DFT results

Formula; Space group; Case; Theory; max. long-lived d moment (PM state) [Bohr magnetons]; Maximum instantaneous local moment of a d shell [Bohr magnetons]
tetragonal Ni₂HfSi₂; I4/mmm; Si-site Mn (Mn_Si), 1/10 substitution; PBEsol+DMFT; 3.117; 3.379
trigonal ZrHf₂C₂N; P3m1; Hf-site Nb (Nb_Hf) (next to 3 C and 3 N), 1/8 substitution; PBEsol+DMFT; 0.060; 1.639